First-principles data

Within DD-PBE0 on HSE06 geometries, the F-F pair (F(O)–Fᵢ) in m-ZrO₂ (charge +1, spin 1/2, on the O site with 3 Zr at a mean 2.09 Å, about C1 symmetry, nucleus: Zr with 7 O at 2.05 to 2.27 Å, 3.53 Å from the atom with the most spin) (remark: the isotropic part lacks core polarization) is found to have a Zr-91 spin-dipolar hyperfine constant A_dip (A∥ = A_iso + 2A_dip) of -0.11 MHz. Within hybrid DFT (HSE06), the La-Ta pair (La(Zr)–Ta(Hf)) in ordered Hf₀.₅Zr₀.₅O₂ in Pc, no. 7 (polar orthorhombic phase, Hf and Zr in alternate (001) planes, charge +1, spin 1/2, about C1 symmetry, nucleus: Zr with 7 O at 2.02 to 2.27 Å, 2.12 Å from the atom with the most spin) (remark: a lower, rearranged state exists; the isotropic part lacks core polarization) is found to have a Zr-91 spin-dipolar hyperfine constant A_dip (A∥ = A_iso + 2A_dip) of -0.85 MHz.